Zn2SiO4 with an amorphous structure, reaction Zn-O + CH3OH → Zn-OCH3 + H-O of one molecule with one Zn-O bond, at one 1.94 Å bond picked for a low transition state, with the attacked Zn bonded to 4 O, and the leaving O to 1 Si and 2 Zn at angles of 91° and 164° to the bond, before the molecule comes | r2SCAN+rVV10 (remark: a learned potential made the glass) | Bader effective charge of the Zn being attacked: 1.38 e | net atomic charge of the leaving O from Bader analysis: -1.50 e
InGaZnO4 with an amorphous structure, reaction Zn-O + NH3 → Zn-NH2 + H-O of one molecule with one Zn-O bond, at one 1.95 Å bond picked for a low transition state and for a low product, with the attacked Zn bonded to 4 O, and the leaving O to 2 Zn, 1 Ga and 1 In at angles of 90°, 104° and 157° to the bond, in the product | r2SCAN+rVV10 (remark: a learned potential made the glass; other bonds change too; the attacked bond doesn't fully break) | Bader effective charge of the Zn being attacked: 1.32 e | net atomic charge of the leaving O from Bader analysis: -1.30 e | Bader charge q of the N from the incoming molecule: -1.29 e | Bader charge q(H) of the transferred atom: 0.64 e